[r²SCAN+rVV10] Ta2NbTe6 in C2/m, #12: formation energy per atom = -0.47 eV/atom
[r²SCAN+rVV10] BiScTe2 in R-3m, #166: formation energy per atom = -0.78 eV/atom
[HSE06] CsLuCdTe3 in Cmcm, #63: formation energy per atom = -1.23 eV/atom
[r2SCAN] Mg2RuSi2 in C2/m, #12: formation energy per atom = -0.32 eV/atom